Task: estimate the DFT (LDA) result for SiGe3S4Se4 (P1).
Answer: alloy formation enthalpy from the Pc parent compounds GeSSe and SiSSe -9.025 meV per atom